Hf₃VC₄ [Pm-3m] was studied in HSE06 hybrid DFT, where its formation energy equals -0.78 eV per atom.